Calculations on ordered InAs0.5Sb0.5 (P1, No. 1) with HSE12s (remark: doubtful: it includes the strain energy of another functional's geometry) yield an E − E(Pmc21 ordering) of 8.756 meV per atom.
With DFT (PBEsol), we obtain for ordered Mg0.5Cd0.5S (P3m1, No. 156) an E − E(Pmc21 ordering) of 2.836 meV per atom.
With HSE06 hybrid DFT, we obtain for ZnMgSe2 (P1) an E − E(Pmc21 ordering) of 1.856 meV per atom.
With PBEsol+D3(BJ), we obtain for Ca2Mg2SiGe (Cm, No. 8) (remark: doubtful: it includes the strain energy of another functional's geometry) an E − E(Pmc21 ordering) of 0.045 meV per atom.